Measurements on Mg2GeO4 (spinel, Fd-3m) find an optical gap of 5.1 eV (film, spectroscopic ellipsometry). With DD-r2SCANH, we obtain for magnesium orthogermanate (#122) ((001) biaxial strain, ε = +3%) a theoretical electronic band gap of 6.85 eV.

Calculations on F2 Ni1 S1 Se5 (#1) with rev-vdW-DF2 (remark: doubtful: two programs disagree under rev-vdW-DF2) yield a theoretical electronic band gap of 0.46 eV.